Calculated properties

compound  space group  case  functional  remark  result
Ni2CoSn  F-43m  -  SCAN  -  D(E) averaged from about 0.2 eV below to about 0.2 eV above E_F 0.682 states/eV per atom; mean magnitude of the group velocity on the Fermi surface 5.051 10⁵ m/s; spin polarization ratio near the Fermi energy -35.65 %; maximum spin magnetic moment on a single atom 1.729 μB
orthorhombic HfTi4N5  Immm  -  GGA-PBEsol  -  D(E) averaged from about 0.2 eV below to about 0.2 eV above E_F 0.396 states/eV per atom
trigonal TiMoTaC3  P3m1  at 12 GPa  HSE06 hybrid DFT  -  D(E) averaged from about 0.2 eV below to about 0.2 eV above E_F 0.243 states/eV per atom
GdCu2Al3  P6/mmm  -  PBEsol+U  -  D(E) averaged from about 0.2 eV below to about 0.2 eV above E_F 0.262 states/eV per atom; spin polarization ratio near the Fermi energy 2.81 %; maximum spin magnetic moment on a single atom 6.919 μB
RhNi6Au  P4/mmm  -  SOGGA  -  D(E) averaged from about 0.2 eV below to about 0.2 eV above E_F 1.466 states/eV per atom; spin polarization ratio near the Fermi energy -58.44 %; maximum spin magnetic moment on a single atom 0.804 μB
TiNbZrS3Se3  R3  -  HSE06+D3(BJ)  -  D(E) averaged from about 0.2 eV below to about 0.2 eV above E_F 0.330 states/eV per atom
hexagonal Mg3La3NiPd2  P-62m  +1% biaxial strain in the (10-10) plane  GGA-PBEsol  -  D(E) averaged from about 0.2 eV below to about 0.2 eV above E_F 0.764 states/eV per atom; E_strain 1.103 meV per atom; average of the two in-plane principal stresses (tension taken as positive) 0.796 GPa
PdAgSn  P4/nmm  -  GGA-PBEsol  -  D(E) averaged from about 0.2 eV below to about 0.2 eV above E_F 0.428 states/eV per atom
tetragonal TiV2Cu  P4mm  on the lattice of TiNb2Cu  PBEsol+SOC  -  D(E) averaged from about 0.2 eV below to about 0.2 eV above E_F 1.444 states/eV per atom; mean magnitude of the group velocity on the Fermi surface 1.976 10⁵ m/s
NiTlSe  C2/m  -  r²SCAN+rVV10  -  D(E) averaged from about 0.2 eV below to about 0.2 eV above E_F 0.278 states/eV per atom
tetragonal Lu2CuO4  I4/mmm  on the lattice of La2CuO4  optB88-vdW  -  D(E) averaged from about 0.2 eV below to about 0.2 eV above E_F 0.107 states/eV per atom
monoclinic HfTaSeTe3  Pm  +2% biaxial strain in the (001) plane  r2SCAN meta-GGA  -  D(E) averaged from about 0.2 eV below to about 0.2 eV above E_F 0.455 states/eV per atom
tetragonal Mg4MnPd5  P4/mmm  -  HSE06 hybrid DFT  not the ground state; doubtful  D(E) averaged from about 0.2 eV below to about 0.2 eV above E_F 0.280 states/eV per atom
orthorhombic TaIr  Cmcm  -  HSE06 hybrid DFT  -  D(E) averaged from about 0.2 eV below to about 0.2 eV above E_F 0.319 states/eV per atom; mean magnitude of the group velocity on the Fermi surface 3.350 10⁵ m/s; G_Hill 124.5 GPa; aggregate Young's modulus Y (VRH) 326.0 GPa; ν_VRH 0.309; aggregate compressional wave velocity V_P 4.882 km/s
tetragonal V5Mo3  P4/mmm  -  GGA-PBEsol  -  D(E) averaged from about 0.2 eV below to about 0.2 eV above E_F 1.000 states/eV per atom
cubic Ga4P3N  Pm-3m  on the lattice of Ga4As3N  HSE06 hybrid DFT  doubtful  D(E) averaged from about 0.2 eV below to about 0.2 eV above E_F 0.391 states/eV per atom
rhombohedral Fe6IrSi  R-3m  on the lattice of Fe6IrGa  r²SCAN+rVV10  -  D(E) averaged from about 0.2 eV below to about 0.2 eV above E_F 0.618 states/eV per atom; spin polarization ratio near the Fermi energy -37.96 %; maximum spin magnetic moment on a single atom 2.965 μB
orthorhombic Mo2CoB2  Immm  -  DFT-LDA  -  D(E) averaged from about 0.2 eV below to about 0.2 eV above E_F 0.538 states/eV per atom
tetragonal V2Co  I4/mcm  -  r2SCAN meta-GGA  -  D(E) averaged from about 0.2 eV below to about 0.2 eV above E_F 1.074 states/eV per atom
tetragonal Mg4Pt3Zn  P4/mmm  -  HSE06 hybrid DFT  -  D(E) averaged from about 0.2 eV below to about 0.2 eV above E_F 0.193 states/eV per atom
trigonal WHfSi3C5  P3m1  -  HSE06 hybrid DFT  -  D(E) averaged from about 0.2 eV below to about 0.2 eV above E_F 0.240 states/eV per atom
Ba2PtCuZn6  Fm-3m  -  r2SCAN meta-GGA  doubtful  D(E) averaged from about 0.2 eV below to about 0.2 eV above E_F 0.623 states/eV per atom
Sc5CoGa4  P4/mmm  -2% biaxial strain in the (001) plane  LDA (VWN)  -  D(E) averaged from about 0.2 eV below to about 0.2 eV above E_F 0.502 states/eV per atom; spin polarization ratio near the Fermi energy -2.06 %; maximum spin magnetic moment on a single atom 0.622 μB
trigonal CuZnTe2  P3m1  -  r²SCAN+D3(BJ)  -  D(E) averaged from about 0.2 eV below to about 0.2 eV above E_F 0.483 states/eV per atom; mean magnitude of the group velocity on the Fermi surface 4.736 10⁵ m/s
tetragonal Zr4NbGa3  I4/mmm  -  SCAN  -  D(E) averaged from about 0.2 eV below to about 0.2 eV above E_F 0.364 states/eV per atom
cubic TiMo2  Fd-3m  on the lattice of ZrMo2  GGA-PBEsol  -  D(E) averaged from about 0.2 eV below to about 0.2 eV above E_F 0.608 states/eV per atom
cubic FeAu7  Fm-3m  -  BEEF-vdW  -  D(E) averaged from about 0.2 eV below to about 0.2 eV above E_F 0.908 states/eV per atom; spin polarization ratio near the Fermi energy -66.00 %; maximum spin magnetic moment on a single atom 3.002 μB
tetragonal VFeNi2  P4/mmm  +1% biaxial strain in the (001) plane  BEEF-vdW  doubtful  D(E) averaged from about 0.2 eV below to about 0.2 eV above E_F 0.852 states/eV per atom; mean magnitude of the group velocity on the Fermi surface 2.001 10⁵ m/s; spin polarization ratio near the Fermi energy -93.14 %; maximum spin magnetic moment on a single atom 2.001 μB; E_strain 1.744 meV per atom; average of the two in-plane principal stresses (tension taken as positive) 2.313 GPa
rhombohedral Cd3Be2Se3Te2  R3m  at 4 GPa  r2SCAN meta-GGA  -  D(E) averaged from about 0.2 eV below to about 0.2 eV above E_F 0.169 states/eV per atom
tetragonal V4Mo3Fe  P4/mmm  -  PBEsol+SOC  -  D(E) averaged from about 0.2 eV below to about 0.2 eV above E_F 0.693 states/eV per atom; maximum spin magnetic moment on a single atom 1.347 μB; maximum absolute local orbital moment 0.035 μB
cubic TaRhNi4  F-43m  -  GGA-PBEsol  -  D(E) averaged from about 0.2 eV below to about 0.2 eV above E_F 1.117 states/eV per atom; G_Hill 125.3 GPa; aggregate Young's modulus Y (VRH) 324.3 GPa; stiffness matrix element C11 424.1 GPa; stiffness matrix element C12 182.2 GPa; stiffness matrix element C44 128.3 GPa
Ti2V2CN3  Cmmm  -  GGA-PBEsol  -  D(E) averaged from about 0.2 eV below to about 0.2 eV above E_F 0.517 states/eV per atom